Ga substituting for Sn (6-fold site) in YV6Sn6 [P6/mmm] (1 in 18) was studied in PBEsol, where its substitution energy E_sub equals 0.0 eV.
Within HSE06, In-site Zn in tetragonal In₄PAs₂Sb [No. 121] (substituted fraction x = 1/16) (remark: doubtful: it includes the strain energy of another functional's geometry) is found to have a substitution energy E_sub of 0.8 eV.